Calculated properties

Within MACE-MPA-0 (machine-learned potential), SrLa2SnO6 in R3 (+1% biaxial strain in the (0001) plane) is found to have an energy relative to the unstrained structure of 2.219 meV per atom and a mean in-plane stress (negative in compression) of 2.171 GPa.

Fe3Co in Immm (+3% biaxial strain in the (010) plane) was studied in MEAM (force field), where its energy relative to the unstrained structure equals 22.44 meV per atom and its mean in-plane stress (negative in compression) equals 9.628 GPa.

Within EAM (force field), Cu2Al9 in P21/c (+2.25% shear strain between [010] and [100]) is found to have an energy relative to the unstrained structure of 0.484 meV per atom and a τ of 0.467 GPa.

Within r2SCAN meta-GGA, rhombohedral NbKO$_3$ in R3m (ε$_{biax}$ = -1.5% in the (11$\bar{2}$0) plane) is found to have an energy relative to the unstrained structure of 4.872 meV per atom and a mean in-plane stress (negative in compression) of -3.681 GPa.

Ni$_4$PdTi in F$\bar{4}$3m ([001] axis strained uniaxially by -1.2%) was studied in PET-OMat-S (machine-learned potential), where its energy relative to the unstrained structure equals 1.193 meV per atom and its uniaxial stress σ (positive in tension) equals -2.606 GPa.

Be$_2$KF$_5$ in C2 ([001] axis strained uniaxially by -0.5%) was studied in DFT (PBEsol), where its energy relative to the unstrained structure equals 0.056 meV per atom and its uniaxial stress σ (positive in tension) equals -0.109 GPa.

Within MACE-MPA-0 (machine-learned potential), palmierite-type V$_2$Sr$_3$O$_8$ (ε$_{biax}$ = -1% in the (10$\bar{1}$0) plane) is found to have an energy relative to the unstrained structure of 1.384 meV per atom and a mean in-plane stress (negative in compression) of -1.534 GPa.

Within PET-OMat-S (machine-learned potential), Y3RuSn3Ge2 in P-62m (+1.5% uniaxial strain along [1-100], other dimensions held) is found to have an energy relative to the unstrained structure of 1.497 meV per atom and a uniaxial stress σ (positive in tension) of 1.265 GPa.

Fe3Al in Fm-3m (-1% biaxial strain in the (111) plane) was studied in SCAN+rVV10 (remark: doubtful), where its energy relative to the unstrained structure equals 1.502 meV per atom and its mean in-plane stress (negative in compression) equals -3.405 GPa.

Within r2SCAN+D3(BJ), gray As in R-3m (+1.2% biaxial strain in the (0001) plane) is found to have an energy relative to the unstrained structure of 2.881 meV per atom and a mean in-plane stress (negative in compression) of 1.745 GPa.

Within GFN1-xTB (tight binding), γ-Si$_3$N$_4$ in Fd$\bar{3}$m (ε$_{biax}$ = +1.5% in the (111) plane) is found to have an energy relative to the unstrained structure of 7.131 meV per atom and a mean in-plane stress (negative in compression) of 8.211 GPa.

Pt in R$\bar{3}$m (ε$_{biax}$ = +2% in the (0001) plane) was studied in WC (remark: doubtful), where its energy relative to the unstrained structure equals 13.77 meV per atom.

Within MS2, SrGaSiH in P3m1 (+2.4% biaxial strain in the (10-10) plane, other dimensions held) is found to have an energy relative to the unstrained structure of 7.912 meV per atom and a mean in-plane stress (negative in compression) of 2.862 GPa.

Zr2TiS3Se3 in R3 (-1% uniaxial strain along [11-20]) was studied in rev-vdW-DF2, where its energy relative to the unstrained structure equals 0.842 meV per atom and its uniaxial stress σ (positive in tension) equals -1.148 GPa.

Within SCAN+rVV10, cubic antiperovskite SnBa$_3$O (ε$_{biax}$ = +3% in the (001) plane) is found to have an energy relative to the unstrained structure of 15.17 meV per atom and a mean in-plane stress (negative in compression) of 2.372 GPa.

Within r2SCAN meta-GGA, Ga2S2Te in I41md (+1% uniaxial strain along [100], other dimensions held) is found to have an energy relative to the unstrained structure of 0.419 meV per atom and a uniaxial stress σ (positive in tension) of 0.650 GPa.